At the HSE03 level, an ultrathin sheet of ordered Sn0.5Ge0.5Se2 shows a computed band gap of 0.7 eV. According to PBE, the (11-20) surface of ScP (P63/mmc) (5.5 Å film) (remark: doubtful) has a work function of 3.8 eV. According to PBE+D3(BJ), a sheet of In4Se3S (C2/m) (1 layer) (remark: doubtful) has an electron affinity of 4.3 eV. At the HSE06@PBE level, the (010) surface of monoclinic ordered Hf0.5Zr0.5O2 (P2_1/m, monoclinic) (5.4 Å slab) shows an ionization energy of 6.3 eV. At the r2SCAN level, an ultrathin sheet of tungsten sulfide WS2 shows an ionization energy of 5.9 eV. According to RPBE, orthorhombic ordered TiTa0.5Nb0.5O4 (Immm, orthorhombic) (remark: doubtful) has a density of states within about 0.4 eV of the Fermi level of 0.462 states/eV per atom, a spin polarisation near the Fermi level of 56.74 % and an energy of mixing from TiTaO4 and TiNbO4 in the Cmmm structure of -4.925 meV/atom. According to rev-vdW-DF2, the (11-20) surface of rhombohedral ordered PbS0.5Se0.5 (R-3m, rhombohedral) (8.6 Å slab) has a surface energy of 0.4 J/m². At the LDA level, rhombohedral Bi2SSeTe (R3m, rhombohedral) shows a volume of 28 Å³ per atom. At the r²SCAN+rVV10 level, an ultrathin sheet of trigonal ordered In0.5Ga0.5S (P-3m1, trigonal) (1-layer-thick film) shows a cleavage energy of 0.2 J/m². According to r2SCAN, the (11-20) surface of Sr2H3I (P-3m1) (6.4 Å film) has an ionization energy of 4.1 eV. According to HSE06, an ultrathin sheet of 3R-MoSSe (R3m, rhombohedral) (1-layer-thick film) (remark: doubtful) has an electron affinity of 3.6 eV. At the LDA level, the (11-20) surface of rhombohedral scandium indium oxide ScInO3 (R-3, rhombohedral) (10.7 Å slab) shows a surface energy of 1.7 J/m².